First-principles data

Calculations on the gas-phase DEA pathway from NSi2H6 to the fragment anion SiH3⁻ and its neutral counterpart SiH3N (parent molecule: disilylaminyl radical) with r2SCAN-D4//ωB97X-D3(BJ) (remark: not checked against measurements) yield a thermochemical onset at 0 K of 2.67 eV.
With RPBE//rev-vdW-DF2, we obtain for O* on Si-terminated Mo3Si(110) (* = surface-bound atom) (remark: the same calculation in rev-vdW-DF2 missed its lab check) a formation energy relative to H2O(g) and H2(g) of -0.25 eV.
With detailed balance with unit sticking on r2SCAN+rVV10//rev-vdW-DF2, we obtain for PF3(ads) on β-Mo2N(001) (Mo/N-term.) (remark: the same calculation in rev-vdW-DF2 missed its lab check on binding energies; some starts fell apart, so it may be short-lived) a log10 of the desorption rate constant in s⁻¹ at 200 °C of -2.2, a log10 of the desorption rate constant in s⁻¹ at 300 °C of 1.0 and a log10 of the desorption rate constant in s⁻¹ at 400 °C of 3.2.
Calculations on randomly placed Cl atoms on N sites in ZrN (Fm-3m) (12.0 per 100 lattice sites, or 24% of the N sites, atoms at rest, averaged over directions) with LDA + Kubo-Greenwood on PBEsol geometries (remark: not checked against measurements) yield a ρ_0 of 76.7 μΩ cm and a specific residual resistivity of the defects ρ_0/c of 6.4 μΩ cm per % of sites.
Calculations on the reaction RuCp2 → C10H9Ru* + H* (by C-H scission; RuCp2 = bis(cyclopentadienyl)ruthenium) at a full inhibitor layer of trimethoxy(propyl)silane (bound by Si(nPr)(OMe)3 → SiC6H15O3* + ½ H2; 1.9 per nm²) on pristine Ru(0001) (1.57 nm² cell, gas at 10 Pa) with transition-state theory on rev-vdW-DF2//r2SCAN+rVV10 (remark: not checked against measurements; assumes that the H is carried off; the inhibitors move aside, over an unknown barrier; with estimated vibrations) yield a log10 of the net rate per site in s⁻¹ at 150 °C, ignoring competing reactions of -5.5, a log10 of the net rate per site in s⁻¹ at 250 °C, ignoring competing reactions of -4.5 and a log10 of the net rate per site in s⁻¹ at 350 °C, ignoring competing reactions of -3.8.
Calculations on the gas-phase ion-pair formation e⁻ + AlH2(iBu) → AlH(iBu)⁺ + H⁻ + e⁻ with PBE0-D3(BJ)//ωB97X-D3(BJ) (remark: not checked against measurements) yield a thermochemical onset at 0 K of 8.95 eV.
With HSE, we obtain for W on Hf's site in HfZrO4 (P-1) (an ordered alloy, with the pure elements as reservoirs) (remark: a hybrid suits this metal reservoir poorly; not checked against measurements) a defect formation enthalpy with the Fermi energy at midgap of 5.24 eV, a preferred defect charge q with the electron chemical potential at mid-gap of 2 e, a charge-state +2 formation energy (E_F at the VB maximum) of -0.21 eV, a charge-state +1 formation energy (E_F at the VB maximum) of 2.69 eV, a charge-state 0 formation energy (E_F at the VB maximum) of 6.20 eV and a charge-state -1 formation energy (E_F at the VB maximum) of 11.35 eV.
Calculations on the reaction Si-C + NH3 → Si-NH2 + H-C of one molecule with one Si-C bond in hydrogenated amorphous silicon carbide (SiC:H) with 42% H (modelled as Si40C44H60) (at one 1.9 Å bond picked as typical, with the attacked Si bonded to 4 C, and the leaving C to 2 H and 2 Si at angles of 106°, 108° and 109° to the bond) with r2SCAN on r2SCAN+rVV10 geometries (remark: barely checked against measurements; the glass is a bond-switching model; probably about 0.2 eV too low, to judge by coupled cluster on molecules) yield a reaction barrier measured from the free molecule and the empty glass of 3.91 eV and a barrier to reaction from the molecule's energetically most favourable state beside the bond of 3.67 eV.
With GGA-PBEsol, we obtain for O-deficient, Sr-doped monoclinic ZrO2 (P21/c), 6.25% of cation sites holding Sr and 3.12% of O sites empty for charge neutrality (stress-free, one quasi-random Zr30Sr2O62 cell) (remark: not checked against measurements) a relative energy with respect to the ferroelectric Pca2_1 phase of -17.2 meV per formula unit.
Calculations on the reaction Ru(tmm)(CO)3 → Ru(tmm)(CO)2* + CO (Ru(tmm)(CO)3 = tricarbonyl(trimethylenemethane)ruthenium) at a full inhibitor layer of (dimethylamino)trimethylsilane (bound by SiMe3(NMe2) + H* → SiC3H9* + C2H7N; 2.8 per nm²), less one molecule per cell, on amorphous SiO2 with 4.1 OH/nm² (1.45 nm² cell, gas at 10 Pa) with transition-state theory on ωB97M-V//r2SCAN+rVV10 (remark: not checked against measurements; one patch of a glass that a learned potential made; the slab has a lower form; with estimated vibrations) yield an Arrhenius activation energy referenced to the adsorbed state at 250 °C of 1.71 eV, a log10[k(250 °C)/s⁻¹] for the adsorbed precursor state reacting of -4.6, a common logarithm of the rate coefficient for the reverse process (per second) at 250 °C of 7.3, a −k_B d ln k_des/d(1/T) of the gaseous product at 250 °C of 0.24 eV, a log10 of the first-order rate constant for desorption of the gaseous product in s⁻¹ at 250 °C of 12.8 and a log10 of the reaction probability at 250 °C of -16.3.
With a collision-limit estimate on ωB97M(2)//PBE0-D3(BJ), we obtain for the gas-phase reaction [Sn(NH2)2]2 → 2 Sn(NH2)2 (remark: not checked against measurements) a maximum possible log10 k∞ at 200 °C, k∞ in s⁻¹ of 4.3, a maximum possible log10 k∞ at 300 °C, k∞ in s⁻¹ of 7.0 and a maximum possible log10 k∞ at 400 °C, k∞ in s⁻¹ of 8.9.
Calculations on gaseous NiCl2(cod) (name: dichloro(1,5-cyclooctadiene)nickel) with binary-encounter-Bethe (BEB) theory on Hartree-Fock orbitals with an ωB97M-V threshold (remark: not checked against measurements; Hartree-Fock's electronic state may differ from DFT's) yield a total electron-impact ionization cross section at 10 eV of 0.0976 Å², a total electron-impact ionization cross section at 12 eV of 0.878 Å², a total electron-impact ionization cross section at 15 eV of 3.58 Å², a total electron-impact ionization cross section at 20 eV of 9.04 Å², a total electron-impact ionization cross section at 30 eV of 17.3 Å² and a total electron-impact ionization cross section at 50 eV of 24.7 Å².
Calculations on an O atom (bonded to 3 In and 1 Zn; 3.29 Å from the defect) at an O vacancy holding one H (charge -1; as H on metal; the missing O was bonded to 1 In, 1 Ga and 2 Zn; nearest metals Ga at 1.7 Å, Zn at 2.1 Å, In at 2.5 Å, Zn at 2.9 Å and Zn at 3.5 Å) in non-crystalline In–Ga–Zn oxide with [In]:[Ga]:[Zn] = 4:2:3 with r²SCAN (remark: not checked against measurements; a learned potential made the glass; it may ionize in a larger cell; metals trap two of the electrons, and in HSE06 such forms are almost never as stable as charge +1; without the cell's charged background, about 0.2 eV higher per unit of positive charge; with the core hole its sign may differ) yield a ΔE_B(O 1s, initial state) with respect to the pristine-film O average of 0.48 eV and an initial-state contribution to the O 1s binding energy shift, referenced to the same atom with no defect present of 0.15 eV.
With rev-vdW-DF2//r2SCAN+rVV10, we obtain for AsH3 adsorbed on hydroxylated rutile SnO2(110), with 4.7 terminal OH and 4.7 bridging OH per nm² (coverage 0.78 per nm², reacted: split into AsH2 (on O) and H (on O), 1 As-H bond opened) (remark: not checked against measurements; electrons probably enter the slab's conduction band, so it's sensitive to the cell and method; depends on the slab's thickness; other products may be lower) a reactive adsorption energy from the gas (negative if exothermic) of -0.17 eV.
With r2SCAN+rVV10 with PBEsol's Born charges and ε∞, we obtain for Ba-substituted perovskite SrTiO3 (3 Ba on Sr sites per 4 formula units) (lowest arrangement found, (111) film at 0% biaxial strain, space group Pm, pseudocubic axes a ≤ b ≤ c, single domain at 0 K and fixed strain) (remark: this method missed its lab check; for one orientation of the dopants; the cell is polar, so this may be a frozen ferroelectric's response; omits the quantum motion that keeps real SrTiO3 non-polar) a lowest principal value of the static dielectric constant κ of 39.0, a second-largest principal static dielectric constant of 76.5 and a largest principal zero-frequency dielectric constant of 96.9.
Calculations on Cd_Si in 3C-SiC (F-43m) (charge +1, 3 unpaired electrons, no free-carrier scattering, 1e20 defects/cm³) with HSE06 (partly with r2SCAN force constants) + T-matrix and Boltzmann transport (remark: the same calculation in r2SCAN missed its lab check on dopants that give free carriers; leaves out scattering by the defect's spin or reorientation; may not be converged in the phonon mesh; from a small supercell, whose images affect the defect strongly) yield a lattice thermal conductivity κ_L at 300 K in the mass-only approximation for defect scattering of 220 W m⁻¹ K⁻¹.